We ran PBE on Ti3ZrN4 in Cmmm, No. 65 and found that its unit-cell parameter a is 6.147 angstrom, its cell parameter along the b axis is 8.689 angstrom, its unit cell dimension c is 3.078 angstrom, its calculated density is 5.876 g/cm^3 and its mean nearest-neighbour distance is 2.148 angstrom.